Computed values

| compound | space group | case | method | remark | formation enthalpy [eV per atom] |
|---|---|---|---|---|---|
| hexagonal WMo$_{2}$Se$_{2}$Te$_{4}$ | #187 | - | rev-vdW-DF2 | - | -0.3 |
| monoclinic Hf$_{3}$Zr$_{2}$Co$_{2}$ | #12 | - | r2SCAN | doubtful: it includes the strain energy of another functional's geometry | -0.2 |
| monoclinic MgAg$_{2}$SiSSe$_{3}$ | #8 | - | PET-OMat-S (machine-learned potential) | - | -0.5 |
| trigonal ordered Ga$_{0.75}$Al$_{0.25}$P$_{0.25}$As$_{0.75}$ | #156 | - | WC | doubtful: it includes the strain energy of another functional's geometry | -0.4 |
| tetragonal ordered CsGa$_{0.5}$In$_{0.5}$I$_{3}$ | #123 | - | MACE-MPA-0 (machine-learned potential) | - | -1.1 |
| orthorhombic Rb$_{2}$PbS$_{2}$ | #72 | - | PET-OMAD-S (machine-learned potential) | - | -0.8 |
| orthorhombic CN$_{2}$OTe$_{2}$ | #19 | - | rev-vdW-DF2 | - | 0.4 |
| monoclinic AgHg$_{2}$InSe$_{2}$S$_{2}$ | #8 | - | r2SCAN | - | -0.4 |
| Ti4AuAsC2 | P-6m2 | - | MS1 | - | -0.8 |
| KScBi2O6 | R3 | R3 order with 50% unlike pairs | r2SCAN | - | -1.9 |
| BaCdO2 | P4/mmm | - | r2SCAN+rVV10 | - | -1.8 |
| monoclinic Ta$_{2}$HgBr$_{6}$ | #12 | - | r2SCAN+D3(BJ) | - | -0.9 |